Computed values

Crystal  Space group  Method  Remark  E_form [eV/atom]
tetragonal HfTiGe2O8  I-4m2  r2SCAN  doubtful: it includes the strain energy of another functional's geometry  -2.61
rhombohedral YSc5In2N8  R3m  SevenNet-l3i5+D3(BJ) (machine-learned potential)  -  -1.51